* Pb3CGe2 (P3m1): PW91 electronic DOS in a window of about ±0.2 eV centered on the Fermi energy 0.278 states/eV per atom
* 1T-platinum(IV) selenide (P-3m1): vdW-DF-cx electronic DOS in a window of about ±0.2 eV centered on the Fermi energy 0.246 states/eV per atom
* Co3Ag3Sn2 (P4mm), at 10 GPa: PBE electronic DOS in a window of about ±0.2 eV centered on the Fermi energy 0.747 states/eV per atom, DOS spin polarization near EF -34.12 %, maximum local spin moment 0.650 μ_B
* Hf2Zr2CN3 (Imm2), -2% (010) biaxial strain: PBE electronic DOS in a window of about ±0.2 eV centered on the Fermi energy 0.253 states/eV per atom
* TiV (Pmmn): PBEsol electronic DOS in a window of about ±0.2 eV centered on the Fermi energy 1.370 states/eV per atom
* InGa4AsSb4 (R3m), -0.5% biaxial strain in the (11-20) plane: PBE electronic DOS in a window of about ±0.2 eV centered on the Fermi energy 0.048 states/eV per atom, energy relative to the unstrained structure 0.505 meV per atom, average in-plane normal stress (+ tensile, − compressive) -0.478 GPa
* fcc titanium, +3% (110) biaxial strain: LAK electronic DOS in a window of about ±0.2 eV centered on the Fermi energy 1.466 states/eV per atom, mean carrier speed at the Fermi energy 3.430 10⁵ m/s
* hcp yttrium, pressure: 6 GPa: PBE electronic DOS in a window of about ±0.2 eV centered on the Fermi energy 1.866 states/eV per atom
* HfTaVC2 (R3m): PBE electronic DOS in a window of about ±0.2 eV centered on the Fermi energy 0.390 states/eV per atom
* NiAs-type SnCu, -1.5% uniaxial deformation along [0001]: PBE electronic DOS in a window of about ±0.2 eV centered on the Fermi energy 0.323 states/eV per atom, mean carrier speed at the Fermi energy 11.67 10⁵ m/s
* FeCo2NiB4 (Pm), pressure: 4 GPa: LDA (remark: doubtful) electronic DOS in a window of about ±0.2 eV centered on the Fermi energy 0.291 states/eV per atom
* NiCuSbAs (P3m1): PBEsol electronic DOS in a window of about ±0.2 eV centered on the Fermi energy 0.393 states/eV per atom, mean carrier speed at the Fermi energy 6.838 10⁵ m/s
* SrCuO2 (Cmcm): r²SCAN electronic DOS in a window of about ±0.2 eV centered on the Fermi energy 0.173 states/eV per atom
* LiCu4PAs2 (P4/mmm), at 8 GPa: optB86b-vdW electronic DOS in a window of about ±0.2 eV centered on the Fermi energy 0.338 states/eV per atom
* TiZrC2 (P4/mmm): PBE electronic DOS in a window of about ±0.2 eV centered on the Fermi energy 0.155 states/eV per atom, mean carrier speed at the Fermi energy 4.837 10⁵ m/s, Voigt–Reuss–Hill shear modulus 165.4 GPa, Young's modulus E in the Hill approximation 399.8 GPa, single-crystal elastic constant C11 443.2 GPa, single-crystal elastic constant C12 133.5 GPa
* Ti5C2N3 (R-3m): PBE electronic DOS in a window of about ±0.2 eV centered on the Fermi energy 0.339 states/eV per atom